PBEsol run on ordered Na0.5K0.5Cl (space group R-3m, #166) (remark: without LO-TO splitting) finished: highest-frequency Γ mode without LO–TO splitting = 183 cm^-1
PET-OMAD-S (machine-learned potential) run on Sc2HfN (scandium hafnium nitride) (space group Immm, #71) (remark: without LO-TO splitting) finished: highest-frequency Γ mode without LO–TO splitting = 532 cm^-1
LDA run on NaTaOCl4 (space group C2, #5) (remark: without LO-TO splitting) finished: highest-frequency Γ mode without LO–TO splitting = 547 cm^-1
HSE06 run on Ta7Pt (space group I4/mmm), -0.5% uniaxial strain along [100] (remark: without LO-TO splitting) finished: highest-frequency Γ mode without LO–TO splitting = 195 cm^-1
PET-OMat-S (machine-learned potential) run on Fe-Ga-Al compound Fe3Ga2Al (space group P4/mmm, #123) (remark: without LO-TO splitting) finished: highest-frequency Γ mode without LO–TO splitting = 311 cm^-1
PBEsol run on Mg2LaHgP3 (space group P63/mmc), +2.4% uniaxial strain along [11-20], other dimensions held (remark: doubtful: differences from other cells or methods may come from unequal k-meshes, smearings or other settings; without LO-TO splitting) finished: highest-frequency Γ mode without LO–TO splitting = 384 cm^-1
PBEsol run on Na3In3SeS5 (space group P31m, #157), under an applied pressure of 1.5 GPa (remark: without LO-TO splitting) finished: highest-frequency Γ mode without LO–TO splitting = 282 cm^-1
r2SCAN run on VTi2SiC4 (space group P3m1), -1.5% uniaxial strain along [11-20] (remark: without LO-TO splitting) finished: highest-frequency Γ mode without LO–TO splitting = 793 cm^-1
LDA run on iron(II) sulfide (FeS) (space group P4/nmm, #129), under uniaxial strain of +2% in the [100] direction (remark: without LO-TO splitting) finished: highest-frequency Γ mode without LO–TO splitting = 438 cm^-1
r2SCAN run on ordered YFe2Si1.5Ge0.5 (space group Amm2, #38), +2.4% biaxial strain in (001), no Poisson relaxation (remark: without LO-TO splitting) finished: highest-frequency Γ mode without LO–TO splitting = 405 cm^-1
PBEsol run on Ga2AlP3 (gallium aluminum phosphide) (space group C2221, #20) (remark: without LO-TO splitting) finished: highest-frequency Γ mode without LO–TO splitting = 440 cm^-1
PBEsol run on Ti6Si2C (space group P-62m, #189) (remark: without LO-TO splitting) finished: highest-frequency Γ mode without LO–TO splitting = 552 cm^-1
PBEsol run on Ti4AlC2Se (space group P-6m2) (remark: without LO-TO splitting) finished: highest-frequency Γ mode without LO–TO splitting = 636 cm^-1
r2SCAN run on AuCoO2 (gold cobalt oxide) (space group R-3m, #166) (remark: without LO-TO splitting) finished: highest-frequency Γ mode without LO–TO splitting = 663 cm^-1
MACE-MPA-0 (machine-learned potential) run on MgHg5ZnTe7 (magnesium mercury zinc telluride) (space group R3m, #160) (remark: without LO-TO splitting) finished: highest-frequency Γ mode without LO–TO splitting = 237 cm^-1
vdW-DF run on Sr-Ba-Al compound Sr2BaAl (space group P4mm, #99) (remark: without LO-TO splitting) finished: highest-frequency Γ mode without LO–TO splitting = 165 cm^-1